- amorphous Ru60Si15O25, melt-quenched: DFT (PBEsol) (remark: its elements have begun to separate, so it may depend on the cell's size; not fully relaxed; a learned potential made the glass) smallest distance between two silicon atoms 2.71 angstrom, minimum Si–O pair distance r_min 1.59 angstrom, minimum Si–Ru pair distance r_min 2.26 angstrom, smallest distance between two oxygen atoms 2.33 angstrom, minimum O–Ru pair distance r_min 1.89 angstrom, smallest distance between two ruthenium atoms 2.35 angstrom
- Ni2Si in Pnma, orthorhombic, vacancies created by randomly removing Si atoms, starting from ferromagnetic order, with defects on 36% of silicon positions, or 12.0 out of 100 sites in the crystal: DFT (PBEsol) (remark: the lattice partly rebuilt itself on relaxing; not fully relaxed) closest Si···Si contact 2.71 angstrom, smallest separation between any silicon atom and its nearest nickel neighbour 2.16 angstrom, closest Ni···Ni contact 2.24 angstrom